one Mn atom on free-standing pristine graphene, where it lands
functional: r²SCAN+rVV10
remark: the spin state depends on the k-mesh
m_Hirshfeld(Mn): 5.47 Bohr magnetons
net magnetic moment (spin): 5 Bohr magnetons

dissociative ionization of gas-phase AsO2F by electron impact to give AsO2⁺ + F + 2e⁻
functional: B2GP-PLYP-D3(BJ)//ωB97X-D3(BJ)
remark: not checked against measurements
0 K thermochemical threshold energy: 14.53 eV

bare NiAl(110), F atom (in C4F4; bonded to C; F-C 1.31 Å; one of 2 alike) of reacted hexafluorobutadiene (split into 2 × F (on Al) and C4F4 (on Al and Ni)), coverage 1.08 per nm²
functional: r²SCAN ΔSCF on r²SCAN+rVV10 geometries
remark: its lab check passed, but had no case like this; other products may be lower
F 1s core-level binding energy relative to EF (calibrated against one experimental peak): 687.43 eV

hydroxylated α-Al2O3(0001), with 15.3 bridging OH per nm², band of the O-H stretch of hydrogen-bonded OH bonded to two Al (one mode per cell) at the reacting site before the step O-H* + O-HfCl3* → (O)2HfCl2* + HCl (earlier: HfCl4 binds at O-H and loses Cl as HCl), 1.4 nm² cell
functional: rev-vdW-DF2
remark: such values missed their lab check in r2SCAN+rVV10
harmonic frequency: 3447 cm-1

diamond cubic Si (space group Fd-3m), interstitial Tc, in its lowest form at each charge
functional: DD-r²SCAN
(0/-) defect level above the top of the valence band: 0.86 eV
linear pressure coefficient of ε(0/-1) − E_VBM: -7 meV/GPa
pressure coefficient of the (0/-1) transition level relative to the conduction band, as depth below the CBM: -10 meV/GPa

zincblende gallium arsenide (space group F-43m, No. 216), zinc substituting for gallium (Zn_Ga)
functional: DFT-r2SCAN
Bader charge of the Zn atom in charge state -1: 0.57 e

interstitial O in amorphous In-Ga oxide (In:Ga = 1:1), at a site where it rests at charge 0 as a peroxide ion, with O bonded to Ga at 1.97 Å, In at 2.23 Å, In at 2.53 Å, and O bonded to Ga at 1.85 Å, In at 2.34 Å, Fermi level at the conduction band minimum, against ½O2
functional: HISS
remark: a learned potential made the glass; not checked against measurements, and a related check on crystals missed; a single hole may be bound too weakly; one site in one model
defect formation energy, q = -1: 0.66 eV

gaseous MeCHO, name: acetaldehyde
functional: binary-encounter-Bethe (BEB) theory on Hartree-Fock orbitals with an ωB97M-V threshold
remark: not checked against measurements
σ_ion (total, electron impact, 100 eV): 6.13 Å²
σ_ion (total, electron impact, 200 eV): 5.08 Å²
σ_ion (total, electron impact, 500 eV): 3.08 Å²
σ_ion (total, electron impact, 1000 eV): 1.89 Å²

an extra Na atom in amorphous ZrSiO4, charge +1, mean over cells
functional: r²SCAN+rVV10 on r²SCAN geometries
remark: not checked against measurements; a learned potential made the glass
overall barrier to travel 10 Å from the most stable position: 1.65 eV

an isolated pair of neutral He and Sr atoms, lowest electronic state found, spin-unrestricted
functional: scalar-relativistic r²SCAN
net number of unpaired spins at a separation of 0.3 Å: 2
net number of unpaired spins at a separation of 0.35 Å: 2
net number of unpaired spins at a separation of 0.4 Å: 2
net number of unpaired spins at a separation of 0.45 Å: 2
net number of unpaired spins at a separation of 0.5 Å: 2
net number of unpaired spins at a separation of 0.6 Å: 0.00

a single Ru adatom on Ta(100)
functional: DFT-PBEsol
remark: the same calculation in r2SCAN+rVV10 missed its lab check on metal adatoms
ΔE_ads from the free atom (negative = exothermic): -8.703 eV

alpha-gallium nitride, sodium substituting for gallium (Na_Ga), charge -1, spin 1/2, about Cs symmetry, nucleus: Ga with 4 N at 1.93 to 1.94 Å, 1.94 Å from the atom with the most spin, mean of 2 alike
functional: DD-PBE0 on HSE06 geometries
remark: the isotropic part lacks core polarization
isotropic hf interaction constant a of ⁶⁹Ga: -94.1 MHz
b(⁶⁹Ga) (axial hf term, A∥ = a + 2b): 0.94 MHz

OH-terminated amorphous SiO2 (4.1 OH nm⁻²), reaction O-H* + RuO4 → O-RuO3(OH)* at a full inhibitor layer of CF3COOH (bound by CF3COOH + OH* → C2O2F3* + H2O; 3.4 per nm²), less one molecule per cell,, 1.45 nm² cell
functional: r²SCAN+rVV10
remark: one patch of a glass that a learned potential made; the slab has a lower form
shorter forming-or-breaking H-O distance at the TS: 1.08 Å
longer forming-or-breaking H-O distance at the TS: 1.37 Å
interatomic distance between the reacting ruthenium and oxygen atoms at the transition state: 2.22 Å

diamond (space group Fd-3m) doped with 0.781 at.% substitutional nitrogen on carbon sites (1.4×10²¹ atoms/cm³), periodic array of neutral dopants, at the undoped r2SCAN lattice, site symmetry 3m, no spin-orbit coupling
functional: LAK on r²SCAN geometries
remark: not checked against measurements
calculated centre of gravity of the majority-spin impurity band in the band gap above the top of the valence band: 2.40 eV
calculated lower edge of the spin-up (majority) impurity band in the bandgap relative to EV: 2.16 eV
calculated highest energy of the dopant-induced gap band in the majority spin channel with respect to the VBM: 2.55 eV
occupation of the spin-up (majority) impurity band in the bandgap: 100 %
weight of the majority-spin in-gap impurity states on the N site: 27 %
total projected weight on N's neighbors of the in-gap impurity states in the majority spin channel: 48 %

diniobium nitride (space group P-31m, No. 162), nickel substituting for nitrogen (Ni_N), the lowest of the inequivalent sites
functional: RPBE on r²SCAN geometries
remark: not checked against measurements
E_sol(Ni) vs. bulk Ni and N2: 4.69 eV

amorphous oxide of In and Ga in the atomic ratio 2:1, O atom (bonded to 2 In and 1 Ga; to 3 In and 1 Ga without the defect; 1.66 Å from the defect) at an O vacancy (charge +2; the missing O was bonded to 2 In and 1 Ga; nearest metals Ga at 1.8 Å, In at 2.5 Å, In at 2.6 Å, In at 2.9 Å and In at 3.4 Å)
functional: DFT-r2SCAN
remark: such values missed their lab check; a learned potential made the glass; includes a lasting rearrangement of the glass; the sign means little, as η is near 1
electric quadrupole coupling constant C_Q of the O-17 nucleus: -4.11 MHz
EFG tensor asymmetry: 0.93

molybdenum (space group Im-3m, No. 229), Al_Mo at the unstable stacking fault along the 1/2[1-11] slip path on (110)
functional: DFT-r2SCAN
Bader charge on Al at the site closest to the fault plane: 1.04 e
d_min(Al–X) at the site nearest the fault plane, X = any neighboring atom: 2.708 Å
Bader charge on Al in the bulk-like region far from the fault: 1.03 e
shortest interatomic distance to Al at a site far from the fault: 2.759 Å
V_rel (far from the fault): -1.3 Å^3

bare Ru(0001), C atom (in C6H5S; bonded to 2 C and S, and to Ru of the surface) of reacted PhSH (split into C6H5S (on Ru) and H (on Ru)), coverage 0.99 per nm²
functional: r²SCAN+rVV10
remark: other products may be lower
carbon–carbon bond length: 1.44 Å
bond length d(C-S): 1.82 Å
adsorbate–substrate bond distance d(C–Ru): 2.10 Å
perpendicular height above the outermost heavy atom of the adsorbate-free substrate: 2.0 Å

aqueous Sc-N scission with the HF/H3O⁺ pair as the etchant (Sc(OH)2(H2O)-NHSc(OH)2(H2O) cluster for ScN), 3 further explicit waters, etchant at 1 mol/L, its parts already together, a path on which the metal first binds the new group
functional: r²SCAN-D4/SMD//B3LYP-D4
remark: this method missed its lab check; the change with temperature is unreliable; rough, as its top isn't a saddle; the metal has fewer neighbors than in many solids, so may react far more easily than its film; the metal may hold too few waters; ωB97M-V's barriers on metals are below measured ones; forms with a further bridge, which can be much lower, were left out
log10 of the pseudo-first-order Eyring rate constant per bond in s⁻¹ at 80 °C and 1 mol/L preassociated etchant: 3.5

the gas-phase ion-pair formation e⁻ + Sn(allyl)2 → Sn(allyl)⁺ + allyl⁻ + e⁻
functional: PBE0-D3(BJ)//ωB97X-D3(BJ)
remark: not checked against measurements
0 K thermochemical threshold energy: 7.71 eV

gas-phase dissociative ionization e⁻ + SnMe2(vinyl) → SnMe2⁺ + C2H3 + 2 e⁻
functional: r²SCAN-D4//ωB97X-D3(BJ)
remark: not checked against measurements
0 K thermochemical threshold energy: 9.52 eV

orthorhombic Ni3Sb, averaged over orientations, single crystal with fully diffuse surfaces, with the a axis shorter than b
functional: r²SCAN + a Boltzmann size-effect model
remark: not checked against measurements; its bulk resistivity comes from a calculation that missed its lab check
resistivity of a 5 nm wide square wire at 295 K: 29.9 μΩ·cm
resistivity of a 10 nm wide square wire at 295 K: 20.6 μΩ·cm
resistivity of a 20 nm wide square wire at 295 K: 16.0 μΩ·cm
resistivity of a 50 nm wide square wire at 295 K: 13.4 μΩ·cm

single gas-phase pair of neutral Ru and Xe atoms, lowest electronic state found, classical scattering by the repulsive part of the potential, by centre-of-mass energy
functional: scalar-relativistic MP2
remark: not checked against measurements; less sure, as one determinant describes the pair poorly
cross section for momentum transfer at an energy of 1000 eV: 1.98 Å²
cross section for momentum transfer at an energy of 3000 eV: 1.07 Å²

hexagonal tantalum diboride, r2SCAN structure
functional: DFT-r2SCAN
areal ballistic conductance for transport normal to the (0001) plane: 1.32 ×10¹⁵ S/m²
areal ballistic conductance for transport normal to the (10-10) plane: 1.29 ×10¹⁵ S/m²
areal ballistic conductance for transport normal to the (11-20) plane: 1.30 ×10¹⁵ S/m²
areal ballistic conductance for transport normal to the (10-11) plane: 1.30 ×10¹⁵ S/m²

pristine TiN(100), MoCl5 adsorbed on a full inhibitor layer of aniline (bound by aniline → C6H6N* + ½ H2; 4.5 per nm²), 1.78 nm² cell
functional: optB88-vdW//r²SCAN+rVV10
remark: not checked against measurements; it binds more strongly between the inhibitors; its electronic state is in doubt; the adsorbed precursor is ionized, so this holds only at about one per cell
molecular E_ads, negative for exothermic adsorption: -1.17 eV

hafnon (hafnium silicate), tantalum substituting for hafnium (Ta_Hf)
functional: r²SCAN with HSE06 band edges
remark: this method missed its lab check on levels
ZPL (h⁺ capture at q = 0): 4.81 eV
relaxation energy for hole capture in charge state 0: 0.92 eV
average phonon energy ⟨ħω⟩ for hole trapping at a defect of charge 0: 96 meV
lower bound on the Huang–Rhys factor S for hole capture in charge state 0: 9.6
classical energy barrier for hole capture by multiphonon emission at charge 0: 4.15 eV
300 K emission peak width (FWHM) for capture of a VBM hole by the 0 charge state: 0.71 eV

a-InGaZnO4 at a low density of 5.53 g/cm³, O atom (bonded to 1 In and 2 Ga; 2.67 Å from the defect) at an O vacancy holding one H (charge -1; as H on metal; the missing O was bonded to 2 In, 1 Ga and 1 Zn; nearest metals Zn at 1.6 Å, In at 2.0 Å, In at 2.7 Å, Ga at 3.3 Å and Zn at 3.4 Å)
functional: LAK on r²SCAN geometries
remark: such values missed their lab check; a learned potential made the glass; metals trap two of the electrons, and in HSE06 such forms are almost never as stable as charge +1; includes a lasting rearrangement of the glass; the sign means little, as η is near 1
electric quadrupole coupling constant C_Q of the O-17 nucleus: -3.40 MHz

rutile tin dioxide (space group P42/mnm, No. 136), pair made of indium substituting for tin and a vacant oxygen site (In_Sn–Va_O), in its lowest form at each charge
functional: DFT-HSE06
remark: not checked against measurements
relaxation volume in charge state +1 with the Fermi level at the valence band maximum: 4.2 Å^3
Ω_rel for q = +1 with EF at the conduction-band minimum: 13.0 Å^3
change in formation energy per unit tensile biaxial strain in the (001) plane for charge state +1 with the Fermi level at the valence band maximum: -36 meV/%
dE^f/dε under [100] uniaxial tension, charge state +1, EF = EV: -7 meV/%

gaseous ZrF2(NMe2)2, name: bis(dimethylamido)difluorozirconium
functional: ωB97X-D3(BJ)
net atomic charge of zirconium in the Hirshfeld scheme: 0.80 e
partial charge per F atom (Hirshfeld): -0.30 e
least positive Hirshfeld partial charge on a dimethylamido (NMe2) ligand: -0.11 e
maximum Hirshfeld charge among the dimethylamido ligands: -0.08 e

an adatom of In on free-standing monolayer 1T-HfS2
functional: DFT-HSE06
remark: depends on the cell's size; not checked against measurements
E^f[X^0] with μ_In fixed at bulk elemental In: 0.46 eV

short-circuited NbN(111)/Hf0.5Zr0.5O2(001)/NbN(111) capacitor with a polar Pca2_1 film and Nb-terminated electrodes, 8 cation planes thick, ordered alloy, rock-salt NbN strained to fit the film, abrupt single-domain model, polarization counted from cubic fluorite
functional: PBEsol on r²SCAN+rVV10 geometries
remark: the same calculation in r2SCAN+rVV10 missed its lab check; an electrode reconstructed; a band edge may be pinned at the Fermi level; includes any change in the interface's bonding
Φn(P away from electrode) − Φn(P toward electrode): 0.49 eV

wurtzite zinc oxide, interstitial copper atom (Cu_i), charge +1, no free-carrier scattering, 1e20 defects/cm³
functional: r²SCAN + T-matrix and Boltzmann transport
remark: this method missed its lab check on dopants that give free carriers; the defect's scattering is probably a little low; the longest shear waves are probably too slow
mean phonon-defect scattering rate τ⁻¹ at a frequency of 0.5 THz: 0.063 ns⁻¹
mean phonon-defect scattering rate τ⁻¹ at a frequency of 1 THz: 1.0 ns⁻¹